Formula  Space group  Functional  Shortest interatomic distance [Å]
monoclinic CuSi₄Ti₄  No. 12  r2SCAN  2.297
monoclinic AsP₅Y₆  No. 12  r2SCAN  2.825
monoclinic Ge₃Mo₂Si  No. 8  r2SCAN  2.607
AgAl  P21/m  r2SCAN  2.668
monoclinic Ga₂SSeTe  No. 9  r2SCAN  2.218
BaI2O6  C2/c  HSE06  1.799
monoclinic MgO₄Ru  No. 13  r2SCAN  1.806
RbAgS3  C2/c  HSE06  2.082
Zr5NO2  C2/c  r2SCAN  2.247
baddeleyite-type NOTa  -  HSE06  2.008
monoclinic GaIn₂N₄Sc  No. 12  r2SCAN  2.175
monoclinic Ir₂La₅  No. 15  r2SCAN  2.795
monoclinic Ag₂S₆Sc₂Sn  No. 12  r2SCAN  2.546
monoclinic GaIn₂N₅Sc₂  No. 12  r2SCAN  2.179
BaAuSbTe3  P21/m  r2SCAN  2.881
LaN2  C2/c  r2SCAN  1.292